We ran LAK with a full core hole on r²SCAN geometries on an O atom (neighbours Ga at 1.90 Å (which has 5 O), Zn at 2.05 Å (4 O), Zn at 2.06 Å (4 O), In at 2.16 Å (7 O)) in amorphous In-Ga-Zn oxide (In:Ga:Zn = 4:1:1) (defect-free, quenched sample 6, 1 eV broadening, energy scale calibrated to ZnO's measured peak) (remark: such values missed their lab check; a learned potential made the glass) and found that its O K-edge NEXAFS peak position (5th of 5) is 544.7 eV.
When an O atom (neighbours Ga at 1.84 Å (which has 4 O), Zn at 1.92 Å (5 O), Zn at 2.02 Å (4 O), Zn at 2.18 Å (4 O)) in a-Ga-Zn-O (cation ratio Ga:Zn = 2:1) (defect-free, melt-quenched sample 6, broadened by 1 eV, energy scale aligned to the experimental peak of ZnO) is calculated with r²SCAN with a full core hole (remark: such values missed their lab check; a learned potential made the glass), the O K-edge NEXAFS peak position (5th of 5) is 545.5 eV.
We ran r²SCAN with a full core hole on an O atom (neighbours Ga at 1.85 Å (which has 5 O), Ga at 1.91 Å (6 O), In at 2.07 Å (6 O)) in a-In-Ga-O (cation ratio In:Ga = 1:2) (defect-free, melt-quenched sample 1, broadened by 1 eV, energy scale aligned to the experimental peak of ZnO) (remark: such values missed their lab check; a learned potential made the glass) and found that its O K-edge NEXAFS peak position (5th of 5) is 544.8 eV.
We ran r²SCAN with half a core hole on an O atom (neighbours In at 2.15 Å (which has 6 O), In at 2.18 Å (6 O), In at 2.22 Å (6 O), In at 2.28 Å (5 O)) in a-In–Ga–Zn–O with cation ratio In:Ga:Zn = 2:1:3 (defect-free, melt-quenched sample 3, broadened by 1 eV, energy scale aligned to the experimental peak of ZnO) (remark: such values missed their lab check; a learned potential made the glass) and found that its O K-edge NEXAFS peak position (5th of 5) is 544.1 eV.
When an O atom (neighbours Zn at 1.92 Å (which has 4 O), In at 2.05 Å (5 O), In at 2.12 Å (5 O); 2.5 Å from the defect) at an O vacancy (charge +2; the missing O was bonded to 3 In and 1 Zn; nearest metals In at 2.3 Å, In at 2.5 Å, In at 2.6 Å, In at 2.8 Å and Zn at 2.9 Å) in amorphous In-Zn oxide (In:Zn = 2:1) (1 eV broadening, energy scale calibrated to ZnO's measured peak) is calculated with r²SCAN with a full core hole (remark: such values missed their lab check; a learned potential made the glass; includes a lasting rearrangement of the glass), the O K-edge NEXAFS peak position (5th of 5) is 545.7 eV.
When an O atom (neighbours Ga at 1.91 Å (which has 4 O), Ga at 2.06 Å (5 O), In at 2.24 Å (6 O), In at 2.30 Å (5 O); 2.44 Å from the defect) at an O vacancy (charge 0; the missing O was bonded to 2 In and 1 Ga; nearest metals In at 1.9 Å, In at 2.1 Å, Ga at 2.1 Å, In at 3.4 Å and In at 3.5 Å) in a-In-Ga-O (cation ratio In:Ga = 3:1) (broadening of 1 eV, energy axis shifted so the ZnO peak matches experiment) is calculated with r²SCAN with a full core hole (remark: such values missed their lab check; a learned potential made the glass; it may ionize in a larger cell), the O K-edge NEXAFS peak position (5th of 5) is 546.6 eV.
We ran r²SCAN with half a core hole on an O atom (neighbours Ga at 1.85 Å (which has 4 O), Zn at 1.89 Å (4 O), In at 2.05 Å (5 O); 3.82 Å from the defect) at an O vacancy (charge +2; the missing O was bonded to 1 In and 2 Ga; nearest metals Ga at 1.7 Å, Ga at 2.1 Å, In at 2.8 Å, Zn at 3.0 Å and Ga at 3.4 Å) in amorphous In-Ga-Zn oxide (In:Ga:Zn = 1:4:1) (1 eV broadening, energy scale calibrated to ZnO's measured peak) (remark: such values missed their lab check; a learned potential made the glass) and found that its O K-edge NEXAFS peak position (5th of 5) is 547.1 eV.